We ran DFT (LDA) on SrPb3S4 (space group Pm-3m) and found that its aggregate shear-wave velocity VS is 2.196 km/s and its θD^el is 248.9 K.
When Mg2Co3Ga (space group R-3m, no. 166) (+1% equibiaxial strain in (0001)) is calculated with DFT-PBEsol, the density of states within about 0.2 eV of the Fermi energy is 0.933 states/eV per atom, the spin polarization near the Fermi level is -55.10 %, the largest local magnetic moment (spin contribution) is 1.269 μB, the strain energy per atom is 2.305 meV atom⁻¹ and the average in-plane stress (σxx + σyy)/2 (tensile > 0) is 2.498 GPa.
We ran MVS on Mg2LuNbO6 (space group R3) (remark: doubtful) and found that its CBM effective mass is 2.39 mₑ.
We ran DFT (r2SCAN) on In4GaP3Sb2 (space group R3m, no. 160) (-0.8% equibiaxial strain in (11-20)) and found that its lowest q = 0 optical phonon frequency ν_opt (minus sign if imaginary) is 28.62 cm⁻¹.
We ran GAM on zinc-blende BeS (space group F-43m) (-2% biaxial strain in the (111) plane) and found that its strain energy per atom is 8.809 meV atom⁻¹ and its average in-plane stress (σxx + σyy)/2 (tensile > 0) is -4.622 GPa.
When KSnH (space group Ama2) (-1% biaxial strain in the (001) plane) is calculated with DFT-PBEsol, the lowest q = 0 optical phonon frequency ν_opt (minus sign if imaginary) is 38.58 cm⁻¹.
When In3AlN3P (space group Cm, no. 8) is calculated with hybrid DFT (HSE06), the theoretical E_gap is 1.03 eV.
When ScGaAlN3 (space group P63mc) is calculated with HSE06+BSE, the n at 589 nm including e–h interaction is 2.443.